Simulation summary

KAuSe2 (P4/mbm); r2SCAN+rVV10; highest principal lattice thermal conductivity (LTC) at room temperature from an r2SCAN phonon BTE calculation 7.66 W/mK